Calculated properties

- Sr2ZrTiO6 in Pm: DFT (r2SCAN) conduction-band effective mass 0.68 m0
- CdHgZn2Se4 in P-42m: SOGGA conduction-band effective mass 0.04 m0
- CdIn2SnN4 in I-42m: TASK (remark: doubtful: the gap is so narrow that the bands may be inverted) conduction-band effective mass 0.04 m0
- SnHf2S2Se4 in C2: HSE06+D3(BJ) conduction-band effective mass 0.38 m0
- BaMgS2 in Pnma: DFT (r2SCAN) conduction-band effective mass 0.50 m0
- NaLi4NBr2 in R-3m: r2SCAN+D4 conduction-band effective mass 0.34 m0
- BaSrCa2Sn2 in Pmn2_1: LMBJ conduction-band effective mass 0.25 m0
- Li3SbSe2Te2 in Cmm2: DFT (r2SCAN) conduction-band effective mass 0.48 m0
- MgScGaO4 in Imma: HLE17 conduction-band effective mass 0.54 m0
- Sr2SCl2 in P-3m1: r2SCAN+rVV10 conduction-band effective mass 0.57 m0
- TaNS in C2/m: BLYP conduction-band effective mass 1.31 m0
- Sr4CaS5 in I4/mmm: DFT-PBEsol (remark: doubtful) conduction-band effective mass 0.40 m0